{"formula": "paramelaconite (Cu4O3)", "case": "temperature: 300", "xc": "Boltzmann equation in r2SCAN+U", "mean width of the phonons, as a share of their frequency, at 300 K by the Boltzmann equation in r2SCAN+U [%]": 1.03, "share of the lattice thermal conductivity that is tunnelling between modes at 300 K by the Boltzmann equation in r2SCAN+U [%]": 2.77}
{"formula": "ilmenite-type NiMnO3", "sg": "R-3", "case": "temperature: 300", "xc": "Boltzmann equation in r2SCAN+U", "mean width of the phonons, as a share of their frequency, at 300 K by the Boltzmann equation in r2SCAN+U [%]": 0.79, "share of the lattice thermal conductivity that is tunnelling between modes at 300 K by the Boltzmann equation in r2SCAN+U [%]": 0.97}